Simulation summary

With GW (G0W0 from r²SCAN), we obtain for ZnEr2S4 (Pnma) (remark: 4f levels left out) a calculated band-gap energy of 4.0 eV.